Computed values

* ScZn2Ga in No. 123: r²SCAN average Bader charge of Sc 1.44 e, average Bader charge of Zn -0.38 e, average Bader charge of Ga -0.68 e
* Sr5InAl8 in R-3m: r²SCAN calculated VBM–CBM gap 0.00 eV